{"compound": "CaH2P2O7", "space_group": "C2/c", "system": "F on O's site, site 8f at 0.09 0.24 0.6", "method": "DD-RSH-CAM", "ε(+1/−1) − Ev [eV]": 7.22, "Ec − ε(+1/−1) [eV]": 3.46}
{"compound": "Hf₂TeS₆", "space_group": "C2/m, no. 12", "system": "interstitial H atom", "method": "HSE06", "ε(+1/−1) − Ev [eV]": 1.42, "Ec − ε(+1/−1) [eV]": 0.33}
{"compound": "CuHg₂AlS₄", "space_group": "I4̄, no. 82", "system": "Mg replacing Al", "method": "r²SCAN with HSE06 band edges", "ε(0/−1) − Ev [eV]": 0.07, "Ec − ε(0/−1) [eV]": 1.26}
{"compound": "AgCoO₂ (silver cobalt oxide)", "space_group": "P6₃/mmc, no. 194", "system": "interstitial H atom", "method": "HSE06", "ε(+1/0) − Ev [eV]": 1.63, "Ec − ε(+1/0) [eV]": 1.12}
{"compound": "3C-SiC", "space_group": "F-43m", "system": "K on Si's site", "method": "r²SCAN with HSE06 band edges", "ε(+1/0) − Ev [eV]": 1.53, "Ec − ε(+1/0) [eV]": 0.70, "ε(0/−1) − Ev [eV]": 2.09, "Ec − ε(0/−1) [eV]": 0.14}
{"compound": "In3AlSb4", "space_group": "I-42m", "system": "interstitial Sb", "method": "r²SCAN+rVV10 with HSE06 band edges", "ε(+1/0) − Ev [eV]": 0.50, "Ec − ε(+1/0) [eV]": 0.33, "ε(0/−1) − Ev [eV]": 0.81, "Ec − ε(0/−1) [eV]": 0.02}
{"compound": "Cu₂ZnIn₂S₅", "space_group": "Cm, no. 8", "system": "Li replacing Zn", "method": "r²SCAN with HSE06 band edges", "ε(0/−1) − Ev [eV]": 0.52, "Ec − ε(0/−1) [eV]": 0.63}
{"compound": "stannite Cu2ZnSiTe4", "space_group": "I-42m", "system": "Al on Si's site", "method": "r²SCAN+rVV10 with HSE06 band edges", "ε(0/−1) − Ev [eV]": 0.04, "Ec − ε(0/−1) [eV]": 0.99}
{"compound": "Na₆CdCl₈", "space_group": "Fm3̄m, no. 225", "system": "Cl interstitial", "method": "HSE06", "ε(+1/0) − Ev [eV]": 1.82, "Ec − ε(+1/0) [eV]": 3.78, "ε(0/−1) − Ev [eV]": 2.46, "Ec − ε(0/−1) [eV]": 3.14}
{"compound": "pyrochlore lanthanum zirconate", "system": "Nb replacing Zr", "method": "HSE06", "ε(+1/0) − Ev [eV]": 4.11, "Ec − ε(+1/0) [eV]": 1.49, "ε(0/−1) − Ev [eV]": 4.66, "Ec − ε(0/−1) [eV]": 0.94, "ε(−1/−2) − Ev [eV]": 4.69, "Ec − ε(−1/−2) [eV]": 0.91}
{"compound": "chalcopyrite ZnSiSb₂", "system": "Si-on-Zn antisite defect", "method": "HSE06", "ε(+2/+1) − Ev [eV]": 0.69, "Ec − ε(+2/+1) [eV]": 0.49, "ε(+1/0) − Ev [eV]": 0.74, "Ec − ε(+1/0) [eV]": 0.44}
{"compound": "Al₂Se₃ (aluminum selenide)", "space_group": "Cc, no. 9", "system": "Br replacing Se, Wyck. 4a, frac. coords. 0.14 0.42 0.36", "method": "r²SCAN+rVV10 with HSE06 band edges", "ε(+1/−1) − Ev [eV]": 2.28, "Ec − ε(+1/−1) [eV]": 0.69}